Computed values

## monoclinic ZrO$_{2}$, F dopant on an O site paired with a Hf dopant on a Zr site, charge 0, spin 1/2, on the O site with 3 Zr at a mean 2.09 Å, about C1 symmetry, nucleus: Zr with 6 O at 2.12 to 2.26 Å and 1 F at 2.23 Å, with the most spin
r²SCAN on HSE06 geometries results
remark: hardly checked against measurements for such a metal; the orbital term is left out, and may be large; the isotropic part lacks core polarization; in a test radical the isotropic part was over 25% off the all-electron value
Zr-91 spin-dipolar hyperfine constant A$_{dip}$ (A∥ = A$_{iso}$ + 2A_dip): -9.78 MHz